Task: estimate the GGA-PBE result for Zr3NbC4 (R-3m) (+0.5% biaxial strain parallel to (0001)).
Answer: strain normal to the (0001) plane -0.287 %

Task: estimate the GGA-PBE result for Zn6CN2Te (Pmn2_1) (+1.2% biaxial strain parallel to (100)).
Answer: theoretical band gap 0.66 eV

Task: estimate the PET-OMat-S+D3(BJ) (machine-learned potential) result for GaBNAs (P-6m2).
Answer: lowest optical phonon at the zone centre (negative if imaginary) -159.7 cm⁻¹

Task: estimate the PET-OMat-S (machine-learned potential) result for Sr3SiSe (P3m1) (remark: without LO-TO splitting).
Answer: top optical phonon 255 cm⁻¹

Task: estimate the PBE+D3 result for AlCu (P4/mmm).
Answer: density of states within about 0.2 eV of the Fermi level 0.323 states/eV per atom and mean Fermi velocity 8.846 10⁵ m/s

Task: estimate the GGA-PBE result for NiSi2 (Fm-3m) (-2% biaxial strain parallel to (111)).
Answer: density of states within about 0.2 eV of the Fermi level 0.304 states/eV per atom, mean Fermi velocity 6.383 10⁵ m/s and mean in-plane stress, positive in tension -5.540 GPa

Q: What does RPBE give for HfTi4N5 (Immm) (under 8 GPa)?
A: The density of states within about 0.2 eV of the Fermi level is 0.403 states/eV per atom.

Task: estimate the GGA-PBE result for Cd5S4Se (R3m) (remark: doubtful: it includes the strain energy of another functional's geometry).
Answer: energy of formation -0.67 eV per atom

Q: What does GGA-PBE give for AlP (R-3m) (lattice fixed to that of GaP)?
A: The elastic constant C33 is 182.1 GPa, the elastic constant C44 is 35.56 GPa, the Poisson's ratio (Hill average) is 0.273, the longitudinal speed of sound in a polycrystal is 7.779 km/s, the transverse speed of sound in a polycrystal is 4.348 km/s and the elastic Debye temperature is 522.2 K.
Measurements on unstrained AlP (F-43m) find a Debye temperature of 687 K (300 K).

Task: estimate the GGA-PBEsol result for MgAl (R-3m).
Answer: density of states within about 0.2 eV of the Fermi level 0.415 states/eV per atom and mean Fermi velocity 11.84 10⁵ m/s

Task: estimate the PW91 result for V6PdSi (Pm-3) (remark: doubtful: it includes the strain energy of another functional's geometry).
Answer: energy of formation -0.28 eV per atom

Task: estimate the GGA-PBE result for Sc5PtSb3 (P6_3/mcm) (+1.5% biaxial strain parallel to (0001)).
Answer: volume 22.3 Å³ per atom

Task: estimate the PET-OMat-S (machine-learned potential) result for HfWCoSi2 (I-4m2) (under biaxial strain of +3% in the (001) plane, other dimensions fixed).
Answer: energy relative to the unstrained cell 27.89 meV/atom and mean in-plane stress, positive in tension 9.139 GPa

Task: estimate the LDA result for a nanosheet of GeSSe (εyy = +2.4%, other strain components zero, y in-plane and ⊥ shortest lattice vector) (remark: without LO-TO splitting).
Answer: top optical phonon 361 cm⁻¹

Q: What does PBE+D3(BJ) give for Bi3TeSe2 (P-3m1)?
A: The lattice constant a is 4.293 Å, the lattice constant c is 22.87 Å, the density is 8.302 g/cm³, the mean distance to the nearest neighbour is 2.970 Å, the shortest distance from Bi to its first shell of neighbours is 2.885 Å and the longest distance from Bi to its first shell of neighbours is 3.386 Å.
Experiment gives Bi3TeSe2 (P-3m1) a = 4.264, c = 23.25 Å (telluronevskite).

Q: What does GGA-PBEsol give for cubic NbC (under 3 GPa)?
A: The lattice constant a is 4.434 Å, the density is 7.995 g/cm³, the mean distance to the nearest neighbour is 2.217 Å, the shortest distance from Nb to its first shell of neighbours is 2.217 Å, the longest distance from Nb to its first shell of neighbours is 2.217 Å and the change in volume is -0.909 %.
Experimentally, NbC (fcc, Fm-3m) at ambient pressure has a = 4.47 Å (298 K). Experimentally, NbC (rock-salt, Fm-3m) at ambient pressure has a density of 7.6 g/cm³.